DFT results

Within r²SCAN+rVV10, MoReC2Te2 (P2/m) is found to have an average DOS within approximately ±0.2 eV of the Fermi level of 0.449 states/eV per atom.
Within optB88-vdW, In4P3Cl3 (P-1) (+1% biaxial strain in the (001) plane) is found to have an average DOS within approximately ±0.2 eV of the Fermi level of 0.402 states/eV per atom, an E(ε) − E(0) of 1.107 meV atom⁻¹ and a direction-averaged in-plane stress σip (positive for tension) of 0.615 GPa.